DFT results

crystal; symmetry; theory; remark; highest-frequency Γ mode without LO–TO splitting [1/cm]
ScMnNi2P2; Pmc21; PET-OMat-S (machine-learned potential); without LO-TO splitting; 396
Fe2Ni3; Immm; PET-OMat-S (machine-learned potential); without LO-TO splitting; 270
NaScZn4N4; P2/m; PBEsol; without LO-TO splitting; 585
C3NbTa2; P-3m1; PBEsol; without LO-TO splitting; 671